Relaxed structures from a DFT study of an ordered monolayer of the aminosilane C15H35NOSi (O-H* + R-SiMe2(NMe2) → O-SiMe2R* + HNMe2, R = 11-hydroxyundecyl) on hydroxylated α-Al2O3(0001), with 15.3 bridging OH per nm²

They can include metastable forms, forms that only their symmetry keeps from distorting, and reference structures, such as a clean host or a free molecule. Many lattices were held, and may come from another functional. Learned potentials proposed many of the starting structures, and made any amorphous part.

A slab (35 Al, 26 C, 71 H, 62 O and 2 Si atoms), relaxed in rev-vdW-DF2 with the first 25 atoms held:
196
Lattice="-9.881 7.7793 0 -2.6948 -7.7793 0 0 0 48" pbc="T T F"
Al -2.694 -7.779 1
Al -3.592 -3.111 1
Al -8.084 -1.556 1
Al -4.49 1.556 1
Al -8.982 3.112 1
O -5.887 -5.154 1.137
O -3.316 -4.77 1.137
O -7.807 -3.214 1.137
O -5.167 -2.522 1.137
O -2.294 -2.043 1.137
O -9.658 -0.966 1.137
O -6.786 -0.487 1.137
O -4.214 -0.102 1.137
O -1.574 0.59 1.137
O -11.277 1.069 1.137
O -8.705 1.453 1.137
O -6.065 2.146 1.137
O -10.557 3.702 1.137
O -7.684 4.181 1.137
O -9.604 6.121 1.137
Al -1.796 -5.186 2.002
Al -6.287 -3.63 2.002
Al -2.694 -0.518 2.002
Al -7.185 1.038 2.002
Al -8.084 5.705 2.002
Al -4.491 -5.706 2.303
Al -0.898 -2.592 2.299
Al -5.388 -1.035 2.301
Al -9.882 0.518 2.301
Al -6.286 3.631 2.298
O -2.908 -6.16 3.306
O -4.889 -4.113 3.292
O -2.078 -3.736 3.29
O -6.567 -2.175 3.293
O -3.812 -1.484 3.302
O -1.293 -1.002 3.298
O -11.062 -0.62 3.304
O -8.302 0.065 3.303
O -5.786 0.558 3.302
O -2.981 0.93 3.308
O -10.28 2.109 3.297
O -7.465 2.49 3.295
O -4.712 3.178 3.299
O -9.2 4.739 3.295
O -6.686 5.232 3.295
Al -3.589 -3.114 4.172
Al -8.078 -1.557 4.172
Al -0.004 -0.006 4.192
Al -4.494 1.56 4.195
Al -8.981 3.113 4.167
Al -6.286 -3.63 4.635
Al -2.703 -0.518 4.647
Al -7.19 1.039 4.641
Al -11.674 2.586 4.642
Al -8.082 5.715 4.638
O -3.316 -4.551 5.491
O -7.816 -2.983 5.474
O -4.976 -2.637 5.49
O -2.476 -2.156 5.492
O -9.49 -1.062 5.53
O -6.958 -0.581 5.517
O -4.237 0.118 5.542
O -1.383 0.471 5.498
O -11.453 0.948 5.534
O -8.71 1.678 5.493
O -5.882 2.024 5.523
O -3.385 2.516 5.498
O -10.369 3.604 5.482
O -7.863 4.078 5.485
O -9.585 6.348 5.53
Al -4.495 -5.707 6.415
Al -6.276 3.635 6.412
Al -10.777 5.184 6.423
Al -5.379 -1.057 6.458
Al -9.879 0.535 6.474
Al -8.992 3.144 6.745
Al -2.699 -7.759 6.808
Al -3.61 -3.106 6.762
Al -8.1 -1.528 6.756
Al -4.525 1.561 6.819
O -3.12 -6.198 7.649
O -2.064 -3.587 7.619
O -6.552 -2.031 7.566
O -1.183 -1.12 7.635
O -2.942 1.094 7.592
O -10.151 2.043 7.605
O -7.451 2.647 7.596
O -6.559 5.123 7.624
H -2.355 -5.573 7.661
O -4.763 -4.212 7.66
H -6.807 -4.044 7.668
O -4 -1.58 7.664
H -3.249 -0.94 7.674
O -8.489 0.002 7.669
H -7.762 0.67 7.669
O -4.894 3.132 7.668
O -9.39 4.666 7.673
H -8.61 5.268 7.686
O -11.106 -0.354 7.89
O -5.575 0.477 7.902
H -4.378 -4.518 8.502
H -1.905 -3.352 8.548
H -6.35 -1.916 8.506
H -0.873 -1.415 8.508
H -2.749 1.262 8.526
H -9.901 1.829 8.519
H -7.291 2.907 8.517
H -6.223 4.832 8.489
Si -11.023 -0.33 9.566
H -0.904 0.213 9.597
Si -5.516 0.42 9.572
H -3.204 -0.584 9.805
H -7.567 -1.044 9.864
H -8.831 0.849 9.936
H -8.269 4.945 9.938
H -2.429 -5.177 10.084
H -7.15 2.3 10.114
H -5.45 2.815 10.143
H -9.33 -2.117 10.18
H -6.072 -1.975 10.262
C -6.561 -0.983 10.303
C -3.804 0.163 10.342
C -7.717 5.824 10.308
C -0.169 -0.059 10.367
C -9.842 0.934 10.359
H -3.226 1.1 10.439
H -10.162 1.989 10.35
C -6.137 2.001 10.438
H -4.149 -5.3 10.456
H -0.488 -1.037 10.784
C -3.14 -5.348 10.914
H -6.688 -0.762 11.375
H -3.942 -0.214 11.371
H -9.769 0.652 11.425
H -7.887 5.894 11.396
C -2.951 -6.765 11.474
H -3.426 -3.294 11.539
H -10.835 4.043 11.463
H -7.079 -3.774 11.721
C -3.001 -4.231 11.953
C -6.194 1.848 11.974
H -1.119 0.795 12.134
H -11.944 0.986 12.13
H -7.135 1.332 12.238
H -5.379 1.192 12.333
H -6.831 3.896 12.349
C -1.554 -3.961 12.37
H -5.413 -2.064 12.732
H -9.289 5.39 12.695
H -3.603 -4.472 12.849
C -7.392 -4.01 12.756
H -10.987 2.91 12.815
C -6.104 3.167 12.753
H -1.89 -1.899 12.92
H -3.983 3.005 13.121
H -7.903 -1.951 13.196
C -1.406 -2.799 13.352
H -10.512 -0.639 13.398
C -7.264 -2.752 13.617
H -3.889 -0.3 13.594
C -5.823 -2.253 13.742
C -9.823 5.297 13.658
H -6.405 2.983 13.805
H -8.996 1.278 13.901
H -0.354 -0.393 14.027
H -5.189 -3.05 14.172
H -6.341 -0.195 14.174
H -9.365 4.44 14.186
H -1.955 -3.033 14.283
H -2.418 1.612 14.252
C -10.846 -0.73 14.452
C -9.608 6.584 14.457
H -7.668 -2.958 14.629
C -5.681 -0.984 14.584
C -4.245 -0.464 14.63
H -11.323 1.369 14.781
H -10.201 -1.509 14.903
H -3.582 -1.244 15.048
C -9.197 1.104 14.98
H -4.783 1.591 15.051
C -10.62 0.607 15.163
H -8.478 0.338 15.334
C -2.643 1.379 15.31
C -4.066 0.833 15.421
H -9.954 6.446 15.5
H -6.041 -1.178 15.614
H -1.914 0.609 15.618
H -8.117 2.637 15.601
O -9.032 2.326 15.721
O -3.794 -4.647 15.8
H -5.878 -4.388 15.907
C -5.103 -5.149 16.134
H -10.827 0.506 16.244
H -3.54 -3.964 16.445
H -4.325 0.658 16.483
H -5.166 -5.383 17.214

A slab (35 Al, 26 C, 71 H, 62 O and 2 Si atoms), relaxed in rev-vdW-DF2 with the first 25 atoms held:
196
Lattice="-9.881 7.7793 0 -2.6948 -7.7793 0 0 0 48" pbc="T T F"
Al -2.694 -7.779 1
Al -3.592 -3.111 1
Al -8.084 -1.556 1
Al -4.49 1.556 1
Al -8.982 3.112 1
O -5.887 -5.154 1.137
O -3.316 -4.77 1.137
O -7.807 -3.214 1.137
O -5.167 -2.522 1.137
O -2.294 -2.043 1.137
O -9.658 -0.966 1.137
O -6.786 -0.487 1.137
O -4.214 -0.102 1.137
O -1.574 0.59 1.137
O -11.277 1.069 1.137
O -8.705 1.453 1.137
O -6.065 2.146 1.137
O -10.557 3.702 1.137
O -7.684 4.181 1.137
O -9.604 6.121 1.137
Al -1.796 -5.186 2.002
Al -6.287 -3.63 2.002
Al -2.694 -0.518 2.002
Al -7.185 1.038 2.002
Al -8.084 5.705 2.002
Al -4.491 -5.705 2.302
Al -0.899 -2.592 2.298
Al -5.388 -1.035 2.301
Al -9.882 0.518 2.301
Al -6.286 3.631 2.298
O -2.907 -6.16 3.305
O -4.888 -4.112 3.295
O -2.079 -3.737 3.29
O -6.566 -2.174 3.296
O -3.813 -1.484 3.302
O -1.294 -1.002 3.295
O -11.061 -0.619 3.304
O -8.301 0.064 3.305
O -5.788 0.557 3.303
O -2.982 0.932 3.306
O -10.28 2.108 3.298
O -7.466 2.489 3.294
O -4.712 3.18 3.299
O -9.2 4.739 3.294
O -6.685 5.232 3.296
Al -3.588 -3.112 4.173
Al -8.078 -1.558 4.175
Al -0.006 -0.006 4.188
Al -4.495 1.56 4.192
Al -8.981 3.113 4.166
Al -6.285 -3.627 4.637
Al -2.705 -0.518 4.647
Al -7.189 1.037 4.643
Al -11.675 2.586 4.641
Al -8.083 5.714 4.637
O -3.315 -4.553 5.497
O -7.812 -2.981 5.48
O -4.98 -2.635 5.504
O -2.476 -2.161 5.483
O -9.491 -1.062 5.53
O -6.958 -0.58 5.53
O -4.238 0.118 5.538
O -1.38 0.479 5.486
O -11.457 0.951 5.541
O -8.713 1.676 5.492
O -5.882 2.026 5.52
O -3.387 2.52 5.497
O -10.37 3.602 5.483
O -7.863 4.075 5.481
O -9.587 6.348 5.523
Al -4.496 -5.708 6.411
Al -6.279 3.635 6.41
Al -10.776 5.185 6.422
Al -5.375 -1.051 6.48
Al -9.882 0.532 6.472
Al -8.994 3.141 6.743
Al -2.708 -7.759 6.801
Al -3.607 -3.105 6.763
Al -8.101 -1.524 6.763
Al -4.522 1.562 6.811
O -2.063 -3.59 7.624
O -6.561 -2.014 7.604
O -1.207 -1.108 7.594
O -2.938 1.089 7.574
O -10.152 2.037 7.607
O -7.451 2.641 7.587
O -6.558 5.118 7.617
O -3.128 -6.211 7.68
H -2.362 -5.587 7.682
O -4.762 -4.212 7.665
H -6.819 -4.046 7.68
O -3.979 -1.575 7.662
H -3.222 -0.941 7.667
O -8.502 0.009 7.676
H -7.779 0.681 7.661
O -4.904 3.127 7.674
O -9.387 4.662 7.668
H -8.608 5.266 7.675
O -11.119 -0.377 7.884
O -5.565 0.468 7.891
H -4.375 -4.533 8.499
H -1.903 -3.331 8.545
H -6.36 -1.91 8.547
H -0.956 -1.344 8.501
H -2.734 1.264 8.504
H -9.934 1.838 8.531
H -7.312 2.867 8.52
H -6.198 4.832 8.475
Si -11.078 -0.393 9.556
Si -5.536 0.486 9.564
H -8.754 -1.259 9.834
H -7.966 1.093 9.828
H -4.896 -1.93 9.877
H -3.884 2.361 9.868
H -10.1 5.578 9.932
H -11.743 2.005 10.011
H -7.318 5.274 9.958
H -0.974 -0.574 10.229
C -9.727 -1.49 10.293
H -3.112 0.778 10.284
C -7.024 1.385 10.313
C -4.044 1.371 10.324
H -6.916 2.484 10.293
C -9.934 6.603 10.313
H -6.6 -1.654 10.359
C -5.572 -1.232 10.401
C -10.994 1.304 10.412
H -10.004 1.793 10.425
H -4.864 -3.967 11.389
H -7.102 1.118 11.382
H -4.26 1.534 11.394
H -9.732 6.497 11.389
H -11.257 1.106 11.467
H -5.941 4.334 11.729
C -9.613 -1.53 11.836
C -5.183 -1.139 11.892
H -4.098 -0.937 11.98
H -7.682 4.246 11.995
H -4.437 -6.384 12.099
H -8.746 -0.929 12.169
H -10.491 -1.082 12.337
C -6.77 4.798 12.303
C -4.702 -3.63 12.431
H -5.689 -0.272 12.359
H -3.623 -3.384 12.515
H -6.603 -2.617 12.57
H -1.589 -0.967 12.643
C -5.533 -2.379 12.72
H -1.176 -3.371 12.951
C -4.268 -6.059 13.144
H -3.181 -5.86 13.225
H -6.131 -4.984 13.321
H -10.493 2.113 13.31
H -5.846 2.572 13.254
C -5.046 -4.77 13.393
H -10.052 7.215 13.622
C -1.266 -0.731 13.673
H -5.426 -2.131 13.793
C -6.521 4.543 13.789
H -7.475 2.605 13.94
H -9.625 4.765 13.935
C -10.714 4.583 13.992
H -8.267 -2.758 14.098
H -3.041 0.437 14.092
C -1.942 0.573 14.09
C -6.461 3.035 14.053
O -10.271 2.176 14.259
H -4.877 -4.43 14.435
H -7.315 5.01 14.402
C -1.537 -1.954 14.548
H -2.627 -2.137 14.602
H -5.378 0.685 14.562
C -10.955 3.318 14.803
H -2.163 -4.662 14.879
H -1.66 0.838 15.128
C -5.873 2.606 15.397
C -5.806 1.081 15.505
H -4.854 3.028 15.5
H -1.2 -1.766 15.585
H -4.6 -1.308 15.636
H -6.834 0.672 15.561
H -10.569 3.432 15.829
H -6.468 3.023 16.23
H -3.677 -3.404 16.536
H -3.948 0.966 16.597
C -4.885 -0.982 16.654
C -4.97 0.546 16.666
H -5.891 -1.407 16.837
H -2.873 -1.17 17.432
C -3.828 -3.079 17.586
C -3.882 -1.562 17.65
H -5.384 0.893 17.631
H -4.788 -3.51 17.934
O -2.74 -3.526 18.41
H -2.765 -4.498 18.465
H -4.128 -1.251 18.68

A slab (35 Al, 26 C, 71 H, 62 O and 2 Si atoms), relaxed in rev-vdW-DF2 with the first 25 atoms held:
196
Lattice="-9.881 7.7793 0 -2.6948 -7.7793 0 0 0 48" pbc="T T F"
Al -2.694 -7.779 1
Al -3.592 -3.111 1
Al -8.084 -1.556 1
Al -4.49 1.556 1
Al -8.982 3.112 1
O -5.887 -5.154 1.137
O -3.316 -4.77 1.137
O -7.807 -3.214 1.137
O -5.167 -2.522 1.137
O -2.294 -2.043 1.137
O -9.658 -0.966 1.137
O -6.786 -0.487 1.137
O -4.214 -0.102 1.137
O -1.574 0.59 1.137
O -11.277 1.069 1.137
O -8.705 1.453 1.137
O -6.065 2.146 1.137
O -10.557 3.702 1.137
O -7.684 4.181 1.137
O -9.604 6.121 1.137
Al -1.796 -5.186 2.002
Al -6.287 -3.63 2.002
Al -2.694 -0.518 2.002
Al -7.185 1.038 2.002
Al -8.084 5.705 2.002
Al -4.491 -5.705 2.301
Al -5.39 -1.037 2.298
Al -9.88 0.52 2.302
Al -6.287 3.629 2.3
Al -10.777 5.187 2.302
O -2.917 -6.155 3.296
O -4.891 -4.114 3.298
O -2.072 -3.732 3.303
O -6.57 -2.182 3.289
O -3.81 -1.486 3.297
O -1.294 -0.995 3.302
O -11.066 -0.626 3.299
O -8.303 0.068 3.292
O -5.784 0.553 3.295
O -2.975 0.935 3.304
O -10.281 2.121 3.305
O -7.467 2.493 3.299
O -4.701 3.175 3.304
O -9.204 4.73 3.305
O -6.69 5.217 3.297
Al -2.694 -7.773 4.179
Al -3.593 -3.112 4.17
Al -8.082 -1.56 4.167
Al -4.491 1.55 4.187
Al -8.977 3.109 4.195
Al -1.799 -5.178 4.646
Al -6.286 -3.641 4.642
Al -2.691 -0.513 4.642
Al -7.186 1.04 4.636
Al -8.094 5.703 4.641
O -3.325 -4.547 5.491
O -7.807 -2.995 5.493
O -4.986 -2.623 5.487
O -2.482 -2.148 5.496
O -9.467 -1.081 5.485
O -6.963 -0.602 5.479
O -4.196 0.125 5.523
O -1.404 0.479 5.537
O -11.468 0.959 5.477
O -8.714 1.679 5.488
O -5.866 2.041 5.479
O -3.362 2.505 5.543
O -7.893 4.086 5.529
O -9.621 6.312 5.515
O -10.365 3.601 5.558
Al -5.386 -1.034 6.421
Al -9.875 0.513 6.42
Al -6.294 3.633 6.411
Al -4.474 -5.705 6.479
Al -0.923 -2.596 6.456
Al -3.626 -3.087 6.746
Al -8.088 -1.531 6.756
Al -12.561 0.006 6.768
Al -4.501 1.583 6.796
Al -9.004 3.117 6.821
O -4.761 -4.204 7.625
O -2.094 -3.578 7.599
O -6.555 -2.031 7.623
O -1.154 -1.115 7.642
O -11.017 -0.429 7.602
O -5.693 0.451 7.595
H -7.696 0.619 7.637
O -7.427 2.618 7.56
O -6.563 5.147 7.643
O -3.091 -6.237 7.664
H -2.324 -5.615 7.695
H -6.865 -4.022 7.679
O -4.008 -1.562 7.674
H -10.764 -1.377 7.68
H -3.237 -0.95 7.686
O -8.467 0.002 7.652
O -10.16 1.964 7.657
O -4.936 3.132 7.669
O -3.049 1.185 7.899
O -9.382 4.55 7.937
H -4.483 -4.414 8.532
H -1.978 -3.377 8.539
H -6.4 -1.761 8.543
H -5.431 0.206 8.498
H -9.889 1.515 8.479
H -7.181 2.709 8.491
H -6.202 4.858 8.5
H -0.917 -1.246 8.575
Si -3.06 1.247 9.573
Si -9.261 4.522 9.602
H -8.914 6.976 9.702
H -6.514 -4.132 9.825
H -3.319 -7.038 9.883
H -10.134 -1.655 9.992
H -4.63 -0.72 9.978
H -8.464 2.111 10.08
H -4.135 -3.558 10.21
H -1.836 -2.764 10.231
H -5.503 0.848 10.244
H -11.365 3.259 10.21
H -7.116 3.289 10.237
H -1.638 -0.677 10.32
C -4.536 0.321 10.334
C -8.513 6.122 10.268
C -5.911 -4.828 10.432
C -1.563 0.422 10.356
C -8.205 3.142 10.371
C -10.943 4.255 10.438
C -4.674 -4.114 11.003
H -11.019 0.743 11.32
H -3.864 2.692 11.296
H -3.948 -4.845 11.405
H -4.324 0.271 11.415
H -1.528 0.69 11.427
H -8.376 3.212 11.461
H -10.787 4.3 11.53
H -5.757 -2.379 11.711
C -8.642 6.441 11.765
H -3.269 -1.908 11.892
H -9.572 -0.092 11.892
C -5.039 -3.122 12.112
C -10.662 0.006 12.068
H -9.709 6.502 12.053
H -8.196 5.647 12.394
C -3.84 -2.388 12.709
H -10.501 2.583 12.791
H -5.581 -3.664 12.913
H -3.146 -3.118 13.173
H -5.018 -0.675 13.287
H -2.562 -0.035 13.251
C -10.908 0.58 13.462
H -11.999 0.696 13.619
H -9.126 1.803 13.582
C -10.224 1.937 13.645
C -4.23 -1.318 13.727
C -3.056 -0.439 14.157
H -10.558 -0.129 14.237
H -10.171 4.649 14.179
H -4.649 -5.658 14.399
H -4.691 -1.788 14.616
H -4.306 1.271 14.587
H -2.294 -1.057 14.669
C -10.579 2.663 14.941
H -1.797 -4.997 14.997
C -3.468 0.721 15.061
H -8.817 3.918 15.051
C -9.918 4.037 15.068
C -2.331 1.699 15.353
H -9.759 6.732 15.572
H -3.868 -3.571 15.684
H -6.275 -4.38 15.821
H -1.482 1.15 15.801
H -10.292 2.038 15.808
H -3.858 0.316 16.014
C -5.44 -4.942 16.284
H -1.549 -2.821 16.315
C -10.338 4.792 16.329
C -9.635 6.139 16.499
C -4.295 -3.987 16.614
H -8.545 5.975 16.611
H -5.535 -2.257 17.016
H -12.091 1.043 16.95
H -3.486 -4.542 17.12
H -3.142 2.406 17.223
H -10.141 4.163 17.22
C -4.734 -2.844 17.51
H -1.357 -0.606 17.519
C -0.29 -0.836 17.685
O -3.588 -2.011 17.767
C -12.111 0.463 17.894
H -11.06 0.255 18.18
H -3.83 -1.329 18.42
H -5.142 -3.245 18.458
H -10.122 6.342 18.61
O -2.896 -6.565 18.926
H -2.383 -5.756 19.104
